Computed values

| crystal | space group | system | theory | remark | result |
|---|---|---|---|---|---|
| SiH$_{2}$I$_{2}$* scission to SiHI$_{2}$* + H* on Si-terminated IrSi (011) (axis convention b < a < c) precovered by 5.1 F nm⁻² | - | surface cell area 1.57 nm² | harmonic transition-state theory on r2SCAN+rVV10//rev-vdW-DF2 | the same calculation in rev-vdW-DF2 missed its lab check on clean surfaces' barriers; it may split as it lands; the saddle is mainly another motion than the bond's breaking | log10(k$_{1}$/s⁻¹), forward step, T = 200 °C 11.8; log10(k$_{1}$/s⁻¹), forward step, T = 300 °C 11.9; log10(k$_{1}$/s⁻¹), forward step, T = 400 °C 12.0 |
| diplatinum silicide | I4/mmm, #139 | freestanding 2.96-nm-thick (101)-oriented thin film, 27 atomic layers, Pt termination top and bottom, bulk-truncated d$_{12}$(Pt–Si) = 0.82 Å | PBEsol on rescaled r2SCAN geometries | this method missed its lab check on elements' work functions | work function 5.04 eV |
| initially bare tetragonal SrTiO3(001), TiO2-ended, after adsorbing 9.9 HF per nm² | - | removal of one surface atom as H2O(g), 1.21 nm² cell | rev-vdW-DF2//r2SCAN+rVV10 | not checked against measurements; a rebuilt layer, which a real surface needn't reach; an upper bound | removal energy at the easiest site found, with any ligands taken from the surface 0.49 eV |
| lone Hf ad-atom on Cu(111) | - | - | r2SCAN+rVV10 | this method missed its lab check on barriers | surface migration energy by the hopping mechanism, easiest direction 0.034 eV |
| surface-chlorinated monoclinic HfO$_{2}$(-111) (Cl coverage: 9.2 atoms/nm²) | - | top Hf atom (originally bonded to 4 O and 3 Cl) carrying 3 CH3COO (the surface has 3 Cl fewer), 1.31 nm² surface cell | r2SCAN+rVV10 | includes the strain of a crowded layer | Bader charge on Hf 2.69 e; total Bader charge on the ligands -2.05 e; distance the Hf atom is displaced outwards 2.47 Å; d$_{min}$(Hf–surface) 2.05 Å; residual coordination number of the Hf atom to the surface 3 |
| freestanding (111)-oriented monoclinic HfO$_{2}$ (P21/c) thin film with a thickness of 6 cation layers | - | Gd-doped in the first subsurface cation layer, 2 Gd on Hf sites and 1 oxygen vacancy per 49 Å², unpassivated | LDA on r2SCAN+rVV10 geometries | the same calculation in r2SCAN+rVV10 missed its lab check | dopant segregation energy relative to the middle of the slab (negative = favorable) -0.593 eV per Gd |
| wurtzite aluminum nitride | - | $\mathrm{Si_{Al}}$–$\mathrm{Mg_{Al}}$, charge +1, spin 1/2, about C1 symmetry, nucleus: Al with 4 N at 1.86 to 1.91 Å, 1.91 Å from the atom with the most spin | DD-PBE0 on HSE06 geometries | the isotropic part lacks core polarization | isotropic ²⁷Al HFCC -26.0 MHz; b(²⁷Al) = (A$_{∥}$ − A$_{iso}$)/2 1.01 MHz |
| 4H-SiC | P63mc | Cl on C's site next to P on C's site, in its lowest form at each charge | HSE | not checked against measurements | relaxation volume (charge state -1, electron reservoir at the VBM) 26.9 Å^3; relaxation volume (charge state -1, electron reservoir at the CBM) 26.5 Å^3; gradient of formation energy against tensile biaxial strain, (001) plane, charge -1, p-type limit (E$_{F}$ at VBM) -681 meV/%; strain derivative of the defect formation energy for uniaxial stress along [100] (tensile strain positive), charge state -1, E$_{F}$ at the VBM, minimum over defect orientations -284 meV/%; formation energy change per unit tensile strain under [100] uniaxial stress, highest value over orientations, q = -1, E$_{F}$ at the valence band maximum -240 meV/% |
| RuAl (CsCl prototype), Σ3 (111)[1-10] symmetric tilt grain boundary, Mg on Ru site | - | A = 0.62 nm² per solute | r²SCAN | not checked against measurements; the fracture surfaces are metastable | Rice-Wang embrittlement energy per solute atom, signed negative for embrittlers and positive for cohesion enhancers, solute at its lowest-energy site on either fracture surface -2.41 eV; change in work of separation per unit area (solute at its most stable site on either fracture surface) -0.63 J/m^2; surface segregation energy from a substitutional site in bulk RuAl, solute at its most stable site on either fracture surface (negative if bound) -2.50 eV |
| amorphous Ga-Zn oxide (Ga:Zn = 1:1) | - | O atom (bonded to 2 Ga and 1 Zn; 2.92 Å from the defect) at an O vacancy holding one H (charge +1; as H on metal; the missing O was bonded to 2 Ga and 1 Zn; nearest metals Ga at 1.8 Å, Zn at 2.0 Å, Ga at 2.8 Å, Ga at 3.5 Å and Ga at 3.6 Å) | r²SCAN | such values missed their lab check; a learned potential made the glass | NQCC C_Q for ¹⁷O 5.73 MHz; quadrupolar asymmetry 0.34 |
| (2×2) adatom and rest-atom reconstruction of bare Si(111) | - | surface Si atom (bonded to 3 Si, and to C of the adsorbate; 1.2 Å below the adsorbate-free surface's top heavy atom) beside reacted acetic acid (inserted into a surface Si-Si bond), 0.65 nm⁻² coverage | PBEsol ΔSCF on r2SCAN+rVV10 geometries | the real surface's full reconstruction is left out; other products may be lower | binding energy E$_{b}$ of the silicon 2p3/2 level with respect to the vacuum level of the surface without adsorbates (calibrated to one measured line) 104.34 eV; Si 2p3/2 CLS relative to the substrate component 0.11 eV |
| polar o-phase HfO$_{2}$ (Pca2_1) doped with Sr on 3.12% of cation sites, with 1.56% of the O sites vacant for charge compensation and a further 3.12% vacant uncompensated | - | all stresses relaxed to zero, one SQS model Hf$_{31}$SrO$_{61}$, homogeneous (not domain-wall) switching with polar and spacer layers swapped | HSE06 on r2SCAN+rVV10 geometries | - | theoretical band-gap energy (at the transition state) 2.21 eV |